Q: What does r²SCAN give for Na2Se2O7 in P-1?
A: The electron mass (at 20° from the normal to the bc plane) is 0.59 m_e, the electron mass (at 18° from c) is 0.67 m_e and the electron mass (at 23° from [11−1]) is 0.71 m_e.

Task: estimate the r²SCAN+rVV10 result for rock-salt lead selenide in Fm-3m.
Answer: electrons per atom (filled shells, Pb 6s) 1.9, band centre from the valence band top (filled shells, Pb 6s) -7.59 eV, electrons per atom (filled shells, Pb 6p) 1.6, electrons per atom (filled shells, Se 4p) 4.6 and band centre from the valence band top (filled shells, Se 4p) -2.51 eV